| crystal | symmetry | case | method | remark | result |
|---|---|---|---|---|---|
| polar Pca2₁ HfO2 containing Ba on 3.12% of cation sites together with compensating O-site vacancies on 1.56% of O sites | - | biaxially strained (+2%) (111) film, single Hf31BaO63 SQS, coherent polarization reversal, O-crossing path through Pbcm (cation planes traversed) | r2SCAN+rVV10 | - | mean anion displacement relative to the cations 0.725 Å; path-averaged dynamical charge of the anion -2.05 e |
| AuAl | P21/m, monoclinic | Au–Al vacancy pair, β = 92° | DFT (PBEsol) | the same calculation in r2SCAN missed its lab check on diffusion in compounds; a lower path may exist | migration energy across (100) 0.92 eV; Q = E_f + Em across (100), stoichiometric crystal, 300 °C 2.52 eV; Em along b 0.36 eV; activation energy for diffusion along b (formation + migration), stoichiometric crystal at 300 °C 1.97 eV; migration energy across (001) 0.83 eV; Q = E_f + Em across (001), stoichiometric crystal, 300 °C 2.44 eV |
| clean m-ZrO2(-111) | - | C atom (bonded to 3 H and Si; one of 2 alike) of intact adsorbed SiMe2(NMe2)2, areal coverage of 0.75 per square nanometer | r2SCAN on r2SCAN+rVV10 geometries | - | Bader atomic charge q(C) in the electronic ground state -0.78 e; QTAIM charge of C in the presence of the core hole, including the hole's charge -1.42 e; number of electrons gained by the adsorbate on core-hole formation from Bader analysis, which overestimates the charge transfer 0.11; range of initial-state C 1s core-level shifts among like atoms (max − min) 0.18 eV |
| gas-phase DEA channel RuH(PF3) + e⁻ → RuH + PF3⁻ | - | - | B2GP-PLYP-D3(BJ)//ωB97X-D3(BJ) | not checked against measurements | thermochemical threshold Eth(0 K) 2.58 eV |
| the Rh adatom on Rh/Si-terminated MnP-type RhSi(101) | - | top atoms shifted to the lowest form found in the cut's own cell | r2SCAN meta-GGA | not checked against measurements; uses lower magnetic states in which it wasn't relaxed | Vineyard attempt frequency across [010] 12 THz; abs(ν‡), imaginary mode at the transition state, across [010] 1.1 THz |
| single Ta atom on free-standing monolayer 1H-MoS2 with a V_MoS3 vacancy complex (one Mo and three neighbouring S, cut from the upper face) | - | where the adatom comes to rest after approaching the upper face | r2SCAN+rVV10 | - | QB(Ta) 1.36 e; Hirshfeld-partitioned spin magnetization on Ta 0.07 μB; N↑ − N↓ 1 μB; minimum Ta–S distance 2.35 Å; minimum Ta–Mo distance 2.99 Å |
| GaAs | - | As_Ga–O_As pair, lowest-energy structure taken separately for each charge | HSE06 hybrid DFT | - | (+1/-1) charge transition level above the VBM at -1.5% hydrostatic volume change 1.229 eV; charge transition level ε(+1/-1) relative to the VBM at -2% biaxial strain in the (001) plane, most favorable defect orientation 1.031 eV; thermodynamic transition level (+1/-1) relative to the valence band maximum, uniaxial stress along [110] giving -1% strain, energetically preferred orientation 1.146 eV; thermodynamic transition level (+1/-1) relative to the valence band maximum, uniaxial stress along [110] giving +1% strain, energetically preferred orientation 1.189 eV |
| hydroxylated m-HfO2(001), OH_br density = 7.6 nm⁻² (br = bridging) | - | reaction O-H* + Sn(NMe2)4 → O-Sn(NMe2)3* + HNMe2 (first ligand exchange), surface cell area 1.06 nm² | rev-vdW-DF2//r2SCAN+rVV10 | r2SCAN+rVV10 missed its lab check on barriers; a barrierless path may exist | overall activation energy, largest rise from any state to a later one, with desorption included 0.57 eV |
| (20-21) twinning boundary in the WC-type phase of WC | - | - | RPBE | not checked against measurements | work of separation 4.33 J/m² |
| ring-to-chain isomerization of adsorbed C6 on Al-terminated Al3Ta(110) | - | chain-C6: a chain of bare carbon atoms, ring-C6: a ring of bare carbon atoms | harmonic transition-state theory on rev-vdW-DF2 | this method missed its lab check on barriers; the surface itself rearranges | log10 of the forward rate coefficient in s⁻¹ at 200 °C 6.1; log10 of the forward rate coefficient in s⁻¹ at 300 °C 7.5; log10 of the forward rate coefficient in s⁻¹ at 400 °C 8.4; log10(k_rev/s⁻¹) at 300 °C -1.4 |
| gas-phase dissociation Al(CH2SiMe3)Cl2 → Al(CH2SiMe3)Cl + Cl | - | - | ωB97M-V//ωB97X-D3(BJ) | not checked against measurements | BDE at 0 K 5.19 eV |
| rhombohedral Bi2Te3 | - | Ga_Bi defect | HSE06 hybrid DFT | - | distance between Ga and its nearest neighbor Te in the 0 charge state 2.69 Å; displacement of Ga from the lattice site in charge state 0 0.69 Å; distance between Ga and its nearest neighbor Te in the -2 charge state 3.02 Å; displacement of Ga from the lattice site in charge state -2 0.04 Å |
| SrCa2In2Ge | Cmcm, orthorhombic | r2SCAN-relaxed structure, a < b < c | DFT (PBEsol) | - | areal ballistic conductance for transport normal to the (111) plane 0.340 ×10¹⁵ S/m² |
| tetragonal (P42/nmc) phase of ZrO2 doped with Pb on 3.12% of cation sites, with 1.56% of the O sites vacant for charge compensation | - | unstressed, disorder represented by a single Zr31PbO63 quasirandom cell | DFT-LDA | not checked against measurements | average ion-clamped dielectric constant ε∞ 5.66 |
| O-deficient t-HfO2 (P42/nmc) with 1.56% of O sites vacant and uncompensated | - | Hf32O63 supercell, zero stress | r2SCAN meta-GGA | the same calculation in r2SCAN+rVV10 missed its lab check | energy difference from the polar Pca2_1 phase, E − E(Pca2_1) 79.1 meV per formula unit |
| isolated Mn⁰–Ge⁰ atom pair | - | lowest state identified, negative values mean the germanium end is negative | scalar-relativistic r2SCAN | - | dipole at 0.6 Å internuclear separation -1.38 D; dipole at 0.7 Å internuclear separation -1.32 D; dipole at 0.8 Å internuclear separation -0.56 D; dipole at 0.9 Å internuclear separation 0.10 D; dipole at 1 Å internuclear separation 0.04 D; dipole at 1.1 Å internuclear separation -1.20 D |
| the reaction HCOOH* + F* → HCOO* + HF* on Mo(110) precovered with 7.1 F per nm² | - | 1.12 nm² cell | RPBE//rev-vdW-DF2 | the layer rearranges into a higher form than its reference, and a lower one may exist | energy barrier measured from the isolated adsorbed reactants 0.47 eV; TS energy shift, covered minus clean surface, gas-referenced 1.14 eV |
| InGaZnO4 in a low-density amorphous state at 5.53 g/cm³ | - | O atom (bonded to 2 In and 1 Zn at 1.90 to 2.09 Å), defect-free, melt-quenched sample 4 | r2SCAN with semicore states | such values missed their lab check; a learned potential made the glass | C_Q(¹⁷O) 2.56 MHz |
| wurtzite AlN with Lu on 8.33% of the cation sites | - | (0001) film at +2% biaxial strain, one quasi-random Al44Lu4N48 cell | r2SCAN+rVV10 | this method missed its lab check | high-frequency relative permittivity ε∞ perpendicular to c 4.46; extraordinary component of the high-frequency dielectric tensor, E ∥ c 4.63 |
| polar orthorhombic (Pca21) Hf0.5Zr0.5O2 with La on 6.25% of the cation sites, Ti on 3.12% of the cation sites and compensating vacancies on 1.56% of the O sites | - | stress-free, one quasi-random Zr15Hf14La2TiO63 cell | r2SCAN+rVV10 | not checked against measurements | Hill bulk modulus, BH 196 GPa; GH 99 GPa |
| LaPdCd2 | Cmcm, orthorhombic | geometry optimized at the r²SCAN level, axis convention a < c < b | r2SCAN + spin-orbit coupling | - | vF (Fermi-surface average) 5.38 ×10⁵ m/s |
| polar Pca2₁ phase of Hf0.5Zr0.5O2 with 6.25 cat.% Ce | - | ε_biax = -1%, (001) film, one Hf15Zr15Ce2O64 SQS, monodomain, axes: 1 long, 3 along P (P = 0 in fluorite) | DFT (PBEsol) | not checked against measurements | effective thin-film piezoelectric coefficient d33,f (substrate-clamped, along the surface normal) -3.18 pm/V |
| amorphous SiO2 surface bearing 4.1 OH groups per nm² | - | reaction O-H* + Ru(dmbd)(CO)3 → O-Ru(CO)3(dmbd·H)* (Ru(dmbd)(CO)3 = tricarbonyl(2,3-dimethylbutadiene)ruthenium) at a full inhibitor layer of trimethoxy(propyl)silane (bound by Si(nPr)(OMe)3 + H* → SiC5H13O2* + CH4O; 2.8 per nm²), 1.45 nm² surface unit cell, gas-phase pressure of 10 Pa | transition-state theory on HSE06-D3(BJ)//r2SCAN+rVV10 | not checked against measurements; from a constrained structure, not a true saddle; one patch of a glass that a learned potential made; the slab has a lower form; with estimated vibrations | log10 of the rate constant from the adsorbed state in s⁻¹ at 250 °C -42.9 |
| zinc-blende GeSi | F-43m | Zn on Ge's site | r2SCAN meta-GGA | - | Bader charge of the Zn atom in charge state 0 0.01 e; Bader charge of the Zn atom in charge state -1 0.02 e; Bader charge of the Zn atom in charge state -2 -0.01 e |
| gaseous IrH(acac)(NH2) | - | acac: acetylacetonate | ωB97M-V//ωB97X-D3(BJ) | - | ground-state spin multiplicity (2S+1) 1 |
| Si | - | N_i defect, charge 0, Cs symmetry, local vibrational mode: the 3rd highest of 4, mostly of atoms other than the defect's N | PBEsol at r2SCAN's lattice | - | harmonic mode frequency ω (64-site supercell, Brillouin zone sampled at one point) 524 cm^-1 |
| 3C-SiC | F-43m | Er on Si's site, charge -1, no free-carrier scattering, 1e20 defects/cm³ | PBEsol (partly with r2SCAN force constants) + T-matrix and Boltzmann transport | the same calculation in r2SCAN missed its lab check on dopants that give free carriers; from a small supercell, whose images affect the defect strongly | average phonon-defect scattering rate at 2 THz due to the mass difference only 2.9 ns⁻¹; average phonon-defect scattering rate at 3 THz due to the mass difference only 35 ns⁻¹; average phonon-defect scattering rate at 4 THz due to the mass difference only 520 ns⁻¹; average phonon-defect scattering rate at 6 THz due to the mass difference only 130 ns⁻¹; average phonon-defect scattering rate at 8 THz due to the mass difference only 67 ns⁻¹; average phonon-defect scattering rate at 12 THz due to the mass difference only 67 ns⁻¹ |
| A-type La2O3 | - | W_i defect | DD-RSH-CAM | - | distance between W and its nearest neighbor O in the +6 charge state 1.91 Å; distance between W and its nearest neighbor O in the +4 charge state 2.07 Å; distance between W and its nearest neighbor O in the +2 charge state 2.20 Å; distance between W and its nearest neighbor O in the +1 charge state 2.23 Å; distance between W and its nearest neighbor O in the 0 charge state 2.26 Å |
| clean Pt(111) surface | - | reaction MoO2Cl2 → MoO2Cl* + Cl* at a full inhibitor layer of bis(dimethylamino)dimethylsilane (bound by SiMe2(NMe2)2 → SiC6H17N2* + ½ H2; 1.2 per nm²), 1.67 nm² surface unit cell | r2SCAN+rVV10 | not checked against measurements | reaction energy with the products still adsorbed, referenced to the separated reactants -2.46 eV |
| the gas-phase reaction B(SMe)3 → B(SMe)2 + SMe | - | - | a collision-limit estimate on CCSD(T)//PBE0-D3(BJ) | not checked against measurements | log10 of an upper bound on the high-pressure rate constant in s⁻¹ at 200 °C -25.3; log10 of an upper bound on the high-pressure rate constant in s⁻¹ at 300 °C -17.4; log10 of an upper bound on the high-pressure rate constant in s⁻¹ at 400 °C -11.9 |
| gaseous TaEtCl | - | name: chloro(ethyl)tantalum | r2SCAN-D4//ωB97X-D3(BJ) | a ground state's spin is unsure | quartet-state electronic energy with respect to the doublet state 0.01 eV |
| polar Pca2₁ phase of ZrO2 with 18.8 cat.% Ti | - | stress-free, one Zr26Ti6O64 SQS, monodomain, 1 = long axis, 3 = polarization direction with fluorite as the nonpolar reference | r2SCAN meta-GGA | not checked against measurements | stiffness tensor element c44 74 GPa; stiffness tensor element c55 41 GPa; stiffness tensor element c66 91 GPa |